Computed values

Formula  System  Functional  Remark  Result
free-standing (010) slab of polar orthorhombic (Pca21) HfO₂ with 4 cation layers  c-axis polarization, substitution of 2 F for one O on both sides of the slab (2 per side, cell area 26 Å²)  r2SCAN on r2SCAN+rVV10 geometries  not checked against measurements  bulk energy of the parent phase with respect to monoclinic P21/c bulk 61.7 meV per cation
metathesis reaction TiF₄ + AlI₃ → TiF₃I + AlFI₂ in the gas phase  -  collision-limit rate theory on ωB97M-V//ωB97X-D3(BJ)  not checked against measurements; no saddle was found, and the real rate may be far lower  upper bound on log10(k_∞/cm³ molecule⁻¹ s⁻¹) at 100 °C -10.2; upper bound on log10(k_∞/cm³ molecule⁻¹ s⁻¹) at 200 °C -9.9; upper bound on log10(k_∞/cm³ molecule⁻¹ s⁻¹) at 300 °C -9.7; upper bound on log10(k_∞/cm³ molecule⁻¹ s⁻¹) at 400 °C -9.7